Crystal  Symmetry  Functional  Result
Y4N3  R-3m  phonons alone in r2SCAN, at 300 K  electronic mean free path ℓ at T = 300 K from r²SCAN, with any spin–orbit coupling correction included 10.9 nm; ρ_ph(300 K) from r2SCAN with any SOC correction 29.69 μΩ·cm
ScTiNi2Sn2  R3m  the Boltzmann equation for a metal (on r2SCAN's electron-phonon coupling, with PBEsol's spin-orbit correction)  electronic mean free path ℓ at T = 300 K from r²SCAN, with any spin–orbit coupling correction included 5.3 nm; ρ_ph(300 K) from r2SCAN with any SOC correction 50.38 μΩ·cm; r2SCAN resistivity of a square wire of width 8 nm at 300 K, including any spin-orbit correction 64.5 μΩ·cm; Drude momentum relaxation time of electrons at 300 K in r2SCAN, with any spin-orbit coupling correction included 14.9 fs; electrical resistivity anisotropy ratio (max/min) 1.61; phonon-limited resistivity along the most conductive direction at 300 K 44.02 μΩ·cm